DFT results

formula	symmetry	functional	mean distance from the S site to its 6 nearest neighbours [Å]
In3Al2SbS6	C2/m	r²SCAN	2.866
SrCaMgS3	C2/c	HSE	2.838
MgPb2SnS4	C2/m	GGA-PBEsol	2.858
barium calcium lead sulfide (Ba2CaPbS4)	P2/m	r²SCAN	3.071
ScNa2SbS4	P2/m	r²SCAN	2.785